Simulation summary

Crystal  Symmetry  Case  Functional  Remark  Result  experiment
B2 WMo  -  neutral Mo-on-W antisite defect (Mo_{W}), 32-atom supercell, Mo-rich conditions  PBEsol+SOC  -  defect formation energy 0.0 eV  -
In5Ga2P7  R3m, #160  Ge dopant on a Ga site (Ge_{Ga}) (site 2 of 2), 1 out of 6  r2SCAN+D3(BJ)  doubtful: the moment doesn't fit the electron count, so bands are partly filled on this k-mesh  net spin moment of the cell 0.750 μB; largest spin moment on one atom 0.101 μB  -
Sb2S3  -  neutral S-site vacancy (V_{S}) (site 2 of 3) in a sheet, 30-atom supercell, S-rich conditions  r2SCAN meta-GGA  -  defect formation energy 0.9 eV  -
K4Ca4As3P  I4mm  -  DFT (PBEsol)  -  mean electron mass 0.25 electron masses  -
Rh2Pt7  P-31m  (10-10) surface, 16.5 Å film  DFT (PBEsol)  -  surface energy 2.4 J/m²  -
Ga4Al3As7  Imm2, #44  S dopant on an As site (S_{As}) (site 4 of 7), 1 out of 14  SOGGA  doubtful: it includes the strain energy of another functional's geometry  substitution energy 0.4 eV  -
ZrTiWTe6  P312, #149  -  DFT-LDA  -  energy of formation -0.5 eV per atom  -
TaMoReSe6  Cm, #8  nanosheet, thickness 1 layer  r2SCAN+D3(BJ)  -  ionization potential 5.3 eV  -
Ir3Ge  I4/mcm  neutral Ge vacancy, 32-atom cell  r2SCAN meta-GGA  -  mean outward shift of the defect site's first shell of neighbours -0.058 Å; largest shift of a host atom 0.077 Å  -
NiWO4  P2/c  (110) surface, 7.1 Å film  DFT (PBEsol)  not the ground state  calculated band gap 0.3 eV  bulk NiWO4 (wolframite, P2/c): band gap 2.97 eV
TaW(311) surface  Fd-3m, #227  film 3.9 angstroms in thickness  HISS  doubtful: it includes the strain energy of another functional's geometry  surface energy 3.7 J/m²  -
YRhZn3Cd  R3m, #160  -  DFT (PBEsol)  doubtful: the gap is so narrow that the bands may be inverted  hole mass (harmonic mean over directions) 0.131 m_e  -
GaO(010) surface  Immm, #71  film 9.9 angstroms in thickness  r2SCAN+rVV10  -  ionization potential 5.6 eV  -
SrIrCoO6  P312, #149  -  DFT (PBEsol)  -  energy of formation -1.4 eV per atom  -
HfZr2TiN4  C2/m, #12  -  r2SCAN+D3(BJ)  doubtful: it includes the strain energy of another functional's geometry  energy of formation -2.0 eV per atom  -
Y2ZnAl  Amm2, #38  neutral Zn-site vacancy (V_{Zn}), calculated in a cell of 24 atoms  HSE06 hybrid DFT  -  density of states within about 0.4 eV of the Fermi level 0.770 states/eV per atom  -
Cr3Si-type Nb3Pt  -  Hf dopant on a Pt site (Hf_{Pt}), 1 out of 8  r2SCAN meta-GGA  -  density of states within about 0.4 eV of the Fermi level 0.957 states/eV per atom  -
3R-MoS2  -  Rh dopant on a Mo site (Rh_{Mo}), 7.69% Rh doping  r2SCAN+D3(BJ)  -  lattice constant a 3.186 Å; lattice constant c 18.34 Å; mean distance from the doped site to its 6 nearest neighbours 2.391 Å; change in volume per atom 0.371 %  -
PdTe5(100) surface  P2/m, #10  film 5.1 angstroms in thickness  HSE06 hybrid DFT  -  calculated smallest direct gap 0.574 eV  -
PtNi4CuAl6  P4mm, #99  neutral Al-on-Ni antisite defect (Al_{Ni}) (site 1 of 4), calculated in a cell of 24 atoms  r2SCAN meta-GGA  doubtful: the result may have an error that comes from the set-up or the analysis  mean outward shift of the defect site's first shell of neighbours 0.043 Å  -
ScHfTi2Sb2(100) surface  I4mm, #107  film 7.9 angstroms in thickness  r2SCAN meta-GGA  -  density of states within about 0.2 eV of the Fermi level 1.228 states/eV per atom  -
Hf2Pd3In(10-10) surface  P-3m1, #164  film 12.0 angstroms in thickness  HSE06 hybrid DFT  -  density of states within about 0.2 eV of the Fermi level 0.466 states/eV per atom  -
In6P5As  P-4m2, #115  Se dopant on a P site (Se_{P}) (site 3 of 3), 1 out of 10  vdW-DF3-opt1  -  calculated gap between filled and empty levels 0.000 eV  -
La2Fe2O3S2  I4/mmm  -  r2SCAN meta-GGA  -  net moment 0.9 μB per atom  -